Simulation summary

| Crystal | Space group | Case | Theory | Remark | Result |
|---|---|---|---|---|---|
| monoclinic ZrO2 | P21/c | Ge on Zr's site next to Sc on Zr's site, charge -1, atom: Ge with 6 O at 1.86 to 2.23 Å, part of the defect | PBEsol ΔSCF on r²SCAN geometries | such values missed their lab check | Ge 2p XPS chemical shift vs. Ge on the Zr site (q = 0) -0.15 eV |
| hexagonal GeO$_{2}$ | - | V$_\text{Ge}$-V$_\text{O}$ associate, charge -2, atom: Ge with 4 O at 1.68 to 1.81 Å, 3.0 Å from the defect | PBEsol ΔSCF on r²SCAN geometries | such values missed their lab check; an unsure alignment | Ge 2p core-level shift (CLS) referenced to the ideal bulk crystal -1.97 eV |
| cubic Y$_{2}$O$_{3}$ | - | Ge$_\text{Y}$-N$_\text{O}$ associate, charge -2, on the Y site with 6 O at 2.28 Å, atom: Ge with 1 N at 1.86 Å and 2 O at 2.23 to 2.40 Å, part of the defect | PBEsol ΔSCF on r²SCAN geometries | such values missed their lab check | Ge 2p XPS chemical shift vs. Ge on the Y site (q = +1) -2.49 eV |
| GeO$_{2}$/Ge(001) stack | - | Ge atom (bonded to 1 F at 1.73 Å, 1 O at 1.74 Å and 2 Ge at 2.43 to 2.47 Å; bonded to the added F; 0.9 Å into the Ge from the interface) at a Ge dangling bond (backed by two Ge and one O) with added F (charge 0; 0.1 Å into the Ge from the interface) in a stack | HSE06 ΔSCF | atoms' shifts narrowly missed their lab check; one small model of the interface | Ge 2p binding energy shift with respect to the same atom without the defect 0.58 eV |
| diamond-cubic Ge | Fd$\bar{3}$m | N$_\text{Ge}$-V$_\text{Ge}$ associate, at the measured lattice, charge -1, atom: Ge with 3 Ge at 2.49 to 2.50 Å, 2.0 Å from the defect | HSE06 ΔSCF on r²SCAN geometries | such values missed their lab check; the ground state's spin is unsure; one k-point can split like atoms by about 0.3 eV | Ge 2p core-level shift (CLS) referenced to the ideal bulk crystal -0.98 eV |
| A-type La$_{2}$O$_{3}$ | - | Ge$_\text{La}$-Zr$_\text{La}$ associate, charge -2, atom: Ge with 3 O at 1.99 to 2.58 Å and 1 La at 3.19 Å, part of the defect | PBEsol ΔSCF on r²SCAN geometries | such values missed their lab check | Ge 2p XPS chemical shift vs. Ge on the La site (q = +1) -2.46 eV |
| zinc-blende SiGe | F-43m | Pt on Si's site, an ordered alloy, charge -2, atom: Ge with 3 Si at 2.35 to 2.40 Å and 1 Pt at 2.38 Å, 2.4 Å from the defect | PBEsol ΔSCF on r²SCAN geometries | such values missed their lab check; metastable, as the same atoms form a lower defect; the ground state's spin is unsure; one k-point can split like atoms by about 0.3 eV | Ge 2p core-level shift (CLS) referenced to the ideal bulk crystal -1.04 eV |
| 4H-SiC | - | Ge$_\text{Si}$-V$_\text{C}$ associate, 4H polytype, charge -2, on the C site with 4 Si at 1.89 Å and the Si site with 4 C at 1.89 to 1.90 Å, atom: Ge with 3 C at 2.00 to 2.04 Å and 1 Si at 2.55 Å, part of the defect | PBEsol ΔSCF on r²SCAN geometries | such values missed their lab check | Ge 2p XPS chemical shift vs. Ge on the Si site (q = 0) -1.68 eV |
| SiO$_{2}$/Si$_{0.25}$Ge$_{0.75}$(001) stack (unstrained substrate) | - | Ge atom (bonded to 1 Si at 2.50 Å and 2 Ge at 2.54 to 2.56 Å; 0.0 Å from the defect's centre; 0.1 Å into the Si0.25Ge0.75 from the interface) at a Ge dangling bond (backed by two Ge and one Si) (charge -1; 0.1 Å into the Si0.25Ge0.75 from the interface) in a stack | r²SCAN ΔSCF on HSE06 geometries | atoms' shifts narrowly missed their lab check; one small model of the interface; the alloy is an ordered stand-in | ΔBE(Ge 2p) vs. the interior average of defect-free Si$_{0.25}$Ge$_{0.75}$ -1.18 eV |
| heteroepitaxial Si$_{0.5}$Ge$_{0.5}$ on Si(001) constrained to the substrate's in-plane lattice constant | - | Ge atom (bonded to 3 Si at 2.40 to 2.55 Å; 2.1 Å from the defect's centre; 7.7 Å into the Si0.5Ge0.5 from the other interface) at a Si vacancy (charge 0; 7.7 Å into the Si0.5Ge0.5 from the interface) in a stack | r²SCAN ΔSCF on HSE06 geometries | atoms' shifts narrowly missed their lab check; one small model of the interface | ΔBE(Ge 2p) vs. the interior average of defect-free Si$_{0.5}$Ge$_{0.5}$ -0.20 eV |
| HfO2 on Ge(001) | - | Ge atom (bonded to 1 F at 1.82 Å and 3 Ge at 2.42 to 2.58 Å; bonded to the added F; 0.8 Å into the Ge from the interface) at a Ge dangling bond (backed by three Ge) with added F (charge 0; at the interface) in a stack | HSE06 ΔSCF | atoms' shifts narrowly missed their lab check; one small model of the interface | Ge 2p binding energy shift with respect to the same atom without the defect 0.79 eV |
| C | Fd-3m | Ge on C's site next to interstitial C, charge -2, atom: Ge with 5 C at 1.80 to 2.05 Å, part of the defect | r²SCAN ΔSCF | such values missed their lab check; one k-point can split like atoms by about 0.3 eV | Ge 2p XPS chemical shift vs. Ge on the C site (q = 0) -2.64 eV; initial-state contribution to the Ge 2p core-level shift relative to substitutional Ge on the C site in charge state 0 -2.61 eV; final-state component of the Ge 2p CLS (vs. Ge_C with q = 0) -0.03 eV |
| SiO2 on Si0.75Ge0.25(001) strained to Si | - | Ge atom (bonded to 4 Si at 2.39 to 2.54 Å; 2.3 Å from the defect's centre; 0.5 Å into the Si0.75Ge0.25 from the interface) at a Ge vacancy (charge -1; spin moment 1 μB; 2.1 Å into the Si0.75Ge0.25 from the interface) in a stack | r²SCAN ΔSCF on HSE06 geometries | atoms' shifts narrowly missed their lab check; one small model of the interface; the alloy is an ordered stand-in; the mean of any spin-split line | ΔBE(Ge 2p) vs. the interior average of defect-free Si$_{0.75}$Ge$_{0.25}$ -0.48 eV |